DFT results

Q: What does OFR2 give for In<sub>2</sub>BPAs<sub>2</sub> [Imm2, orthorhombic]?
A: The computed band gap is 0.00 eV.

Q: What does HSE06+D3(BJ) give for TeSeO<sub>4</sub> [Pmm2, orthorhombic]?
A: The computed band gap is 2.56 eV.

In the lab, AgInTe2 (chalcopyrite, I-42d) shows a band gap of 0.96 eV.
Task: estimate the LDA result for AgInTe<sub>2</sub> (silver indium telluride) [P3m1, trigonal].
Answer: computed band gap 0.00 eV

Q: What does HSE06 give for WSi [P213]?
A: The computed band gap is 0.00 eV.

Q: What does HSE06 give for Pb2Mg4SSe5 [P3m1]?
A: The computed band gap is 1.64 eV.

Task: estimate the r²SCAN result for ZnBa<sub>3</sub>S<sub>4</sub> [R-3c, rhombohedral].
Answer: computed band gap 2.36 eV

Task: estimate the HSE06+D3(BJ) result for Mo<sub>3</sub>TaSe<sub>6</sub>Te<sub>2</sub> [P3m1, trigonal].
Answer: computed band gap 0.00 eV

Task: estimate the r²SCAN result for PtTbP [F-43m, cubic].
Answer: computed band gap 0.00 eV

Q: What does HSE06+D3 give for AsOF [Cc, monoclinic] (+3% biaxial strain in the (100) plane)?
A: The computed band gap is 5.56 eV.

Task: estimate the PBEsol result for HgPdV<sub>2</sub>S<sub>4</sub> [P312, trigonal].
Answer: computed band gap 0.00 eV

Measurements on CoPS (pyrite-type derivative, tetragonal) find a band gap of 0.4 eV (298 K).
Q: What does mBJ give for CoPS (cobalt phosphosulfide) [Pmn2<sub>1</sub>, orthorhombic]?
A: The computed band gap is 0.79 eV.

Q: What does MVS give for La3Pd2Ge4 [C2/m] (+1% uniaxial strain along [010])?
A: The computed band gap is 0.00 eV.

Task: estimate the HSE06 result for Zn<sub>2</sub>Cu<sub>4</sub>SiGeO<sub>4</sub>Te<sub>4</sub> [Amm2, orthorhombic].
Answer: computed band gap 0.00 eV

Q: What does HSE06 give for Hf5FeAg4 [P4/mmm] (remark: doubtful: the cell isn't fully relaxed)?
A: The computed band gap is 0.00 eV.

Q: What does mBEEF give for NpSb [P4/mmm]?
A: The computed band gap is 0.00 eV.

Task: estimate the HSE06 result for Bi<sub>2</sub>Sc<sub>2</sub>Rb<sub>2</sub>Se [I4/mmm, tetragonal].
Answer: computed band gap 0.00 eV

Task: estimate the WC result for GaAlPAs [P3m1] (+1.5% biaxial strain in the (0001) plane).
Answer: computed band gap 0.90 eV

Measurements on unstrained ZnS (sphalerite, F-43m) find a band gap of 3.6 eV.
Q: What does HSE06 give for ZnS [P63mc] (-1.2% uniaxial strain along [11-20])?
A: The computed band gap is 3.38 eV.

Task: estimate the HSE06 result for Sn<sub>3</sub>GaNb<sub>2</sub> [Fdd2, orthorhombic].
Answer: computed band gap 0.00 eV

Q: What does PBEsol give for PdMoTiSi<sub>3</sub> [Amm2, orthorhombic] (on the lattice of TiMoNiSi3)?
A: The computed band gap is 0.00 eV.

Task: estimate the LDA result for SiH<sub>3</sub>Cl (monochlorosilane) [Cmc2<sub>1</sub>, orthorhombic] (at 1 GPa).
Answer: computed band gap 4.98 eV

Q: What does r2SCAN0 give for LaBa<sub>2</sub>SbO<sub>6</sub> [Fm-3m, cubic] (on the lattice of Ba2TbSbO6)?
A: The computed band gap is 7.12 eV.

Task: estimate the GW (G0W0 from HSE06) result for Cl (chlorine) [Cmce, orthorhombic] (at 3 GPa).
Answer: computed band gap 6.02 eV

Task: estimate the r²SCAN result for NiLaAs<sub>2</sub> [P4/nmm, tetragonal] (+2% biaxial strain in the (001) plane, other dimensions held).
Answer: computed band gap 0.00 eV

Task: estimate the r²SCAN result for RaCrS2 [P4/nmm] (spins alternating (110) planes).
Answer: computed band gap 0.29 eV

Task: estimate the r2SCAN-L result for SnAgCa<sub>4</sub>N<sub>2</sub> [Amm2, orthorhombic] (+2.4% uniaxial strain along [001], other dimensions held).
Answer: computed band gap 0.00 eV

Q: What does r²SCAN give for In<sub>7</sub>CdBa<sub>2</sub> [P-4m2, tetragonal]?
A: The computed band gap is 0.00 eV.

Q: What does B1WC give for In<sub>5</sub>Sb<sub>3</sub>S<sub>3</sub> [Pmm2, orthorhombic] (on the lattice of In5As3S3) (remark: doubtful)?
A: The computed band gap is 0.21 eV.

Q: What does HSE06 give for W3Pt [Pm-3n] (on the lattice of Nb3Pt)?
A: The computed band gap is 0.00 eV.

Q: What does HSE06 give for Sn5CdTe6 [C2/m] (+3% uniaxial strain along [010], other dimensions held)?
A: The computed band gap is 0.00 eV.

Q: What does PBEsol give for Hg2Ge2PAs3 [C2] (C2 order with 42% unlike pairs)?
A: The computed band gap is 0.00 eV.

Task: estimate the HSE06 result for Al<sub>4</sub>HgAs<sub>4</sub>Se [R3m, rhombohedral] (on the lattice of HgGa4As4Se).
Answer: computed band gap 1.92 eV